DFT results

When Zr$_3$RhZn$_2$ (space group P4/mmm, no. 123) is calculated with r²SCAN, the product of resistivity and electron mean free path along the least favourable axis is 24.5 ×10⁻¹⁶ Ω m².
When Ba$_3$La$_3$ScTe$_8$ (space group R$\bar{3}$m, no. 166) is calculated with r2SCAN+rVV10, the product of resistivity and electron mean free path along the least favourable axis is 41.0 ×10⁻¹⁶ Ω m².
We ran r2SCAN+rVV10 on Lu$_5$Au$_2$Te$_2$ (space group Cmce, no. 64) and found that its product of resistivity and electron mean free path along the least favourable axis is 95.0 ×10⁻¹⁶ Ω m².
When Sn$_3$Sb (space group P4/mmm, no. 123) is calculated with r2SCAN+rVV10, the product of resistivity and electron mean free path along the least favourable axis is 9.47 ×10⁻¹⁶ Ω m².
When D022-scandium trialuminide is calculated with r²SCAN, the product of resistivity and electron mean free path along the least favourable axis is 11.0 ×10⁻¹⁶ Ω m².
We ran r²SCAN on MgPt4In3 (space group I4/mmm) and found that its product of resistivity and electron mean free path along the least favourable axis is 21.0 ×10⁻¹⁶ Ω m².
We ran r2SCAN+rVV10 on PdPS4 (space group P-1) and found that its product of resistivity and electron mean free path along the least favourable axis is 126 ×10⁻¹⁶ Ω m².
When Y$_2$ZnGa$_8$ (space group P4/mmm, no. 123) is calculated with r²SCAN, the product of resistivity and electron mean free path along the least favourable axis is 15.8 ×10⁻¹⁶ Ω m².